## magnesium metavanadate in #61
r²SCAN+U, with faces that a learned potential relaxed and DFT didn't results
energy of formation of a 5 nm nanocrystal based on surface slabs optimised with an ML potential instead of DFT: -2.474 eV/atom

## RbCa23BiZr3O32 in #8
r²SCAN0 results
calculated band gap: 5.16 eV

## molybdenum nitride Mo11N16 in #166
r²SCAN results
D_calc: 7.90 g/cm³
E_coh per atom: 5.60 eV/atom
DOS at E_F: 0.29 per eV per atom

## calcium ferrite-type CaAl2O4 in #62
HSE results
calculated smallest direct gap: 6.76 eV
D_calc: 4.00 g/cm³
E_hull (compound itself excluded from the hull): 45 meV/atom
experiment: CaAl2O4 (monoclinic, P21/c): density 2.98 g/cm³ (298 K)